DFT results

a bilayer of PtSSe (S-Pt-Se from the bottom) on PtSe2 sliding from AbC AbC to AbC BcA stacking, sites lettered from the bottom, anions in capitals, strained to a common lattice
functional: DFT-LDA
remark: not checked against measurements
peak interlayer shear stress (out of AbC AbC stacking): 2554 MPa

bilayer of GaSe-type GaInTe2 (Te-Ga-In-Te from the bottom) sliding from AbbA BccB to AbbA CaaC stacking, stacking listed bottom to top, anions in uppercase
functional: r2SCAN+rVV10
remark: not checked against measurements; the shear stress is rough
peak interlayer shear stress (out of AbbA BccB stacking): 290 MPa

bilayer of GaSe-type Ga2SSe (S-Ga-Ga-Se from the bottom) on GaSe-type Ga2SSe (Se-Ga-Ga-S from the bottom) sliding from AbbA BaaB to AbbA CbbC stacking, stacking listed bottom to top, anions in uppercase
functional: r2SCAN+rVV10
remark: not checked against measurements; rough, as the fitted sliding curve is poor; the shear stress is rough
peak interlayer shear stress (out of AbbA BaaB stacking): 312 MPa

parallel bilayer of CdI2-type ZnBr2 on ZrSe2 sliding from AbC AbC to AbC BcA stacking, stacking written from the bottom layer up, anion sites capitalized, lattice mismatch fully accommodated by strain
functional: r2SCAN+rVV10
remark: not checked against measurements; rough, as the fitted sliding curve is poor; the shear stress is rough
peak interlayer shear stress (out of AbC AbC stacking): 302 MPa